Simulation summary

1. Sr₂Rh₂Ru [Immm, #71]: PET-OMat-S (machine-learned potential) lowest optical phonon at the zone centre (negative if imaginary) 82.37 cm⁻¹
2. Ni5Ag2Sb [I4/mmm]: MACE-MPA-0 (machine-learned potential) lowest optical phonon at the zone centre (negative if imaginary) 85.38 cm⁻¹
3. Ti₂RuC [P6₃/mmc, #194]: HSE06 lowest optical phonon at the zone centre (negative if imaginary) 53.57 cm⁻¹
4. Na2YSbTe4 [P2/m]: MACE-MPA-0 (machine-learned potential) lowest optical phonon at the zone centre (negative if imaginary) 36.30 cm⁻¹
5. Y3PdNiCuAl3 [P-6]: HSE06 lowest optical phonon at the zone centre (negative if imaginary) 103.6 cm⁻¹
6. ScB₆As₇ [R3, #146]: GFN1-xTB (tight binding) lowest optical phonon at the zone centre (negative if imaginary) 94.85 cm⁻¹
7. Zn2Ga3AlIn2 [Immm]: PBEsol lowest optical phonon at the zone centre (negative if imaginary) 22.68 cm⁻¹
8. RhCu₇ [P2/m, #10]: PET-OMat-S (machine-learned potential) lowest optical phonon at the zone centre (negative if imaginary) 66.93 cm⁻¹